Q: What does MACE-MPA-0 (machine-learned potential) give for trigonal BiBaAsO₆ (P312)?
A: The c44 is 27.32 GPa, the Voigt-Reuss-Hill Poisson ratio ν_VRH is 0.319, the longitudinal wave speed cL in a polycrystal is 4.610 km s⁻¹, the isotropic aggregate VS is 2.378 km s⁻¹ and the Debye temperature derived from elastic moduli is 313.2 K.

Q: What does Stillinger-Weber (force field) give for tetragonal ordered HgS₀.₅Se₀.₂₅Te₀.₂₅ (I4̄)?
A: The c44 is 24.00 GPa, the Voigt-Reuss-Hill Poisson ratio ν_VRH is 0.344, the longitudinal wave speed cL in a polycrystal is 3.215 km s⁻¹, the isotropic aggregate VS is 1.569 km s⁻¹ and the Debye temperature derived from elastic moduli is 173.2 K.

Task: estimate the DFT-LDA result for trigonal Ag₂PbS₂ (P3̄m1).
Answer: c44 28.02 GPa, Voigt-Reuss-Hill Poisson ratio ν_VRH 0.367, longitudinal wave speed cL in a polycrystal 3.733 km s⁻¹, isotropic aggregate VS 1.710 km s⁻¹ and Debye temperature derived from elastic moduli 209.3 K

Task: estimate the MACE-MPA-0 (machine-learned potential) result for tetragonal Ni₂AuTa (I4/mmm).
Answer: c44 137.3 GPa, Voigt-Reuss-Hill Poisson ratio ν_VRH 0.326, longitudinal wave speed cL in a polycrystal 4.843 km s⁻¹, isotropic aggregate VS 2.460 km s⁻¹ and Debye temperature derived from elastic moduli 338.4 K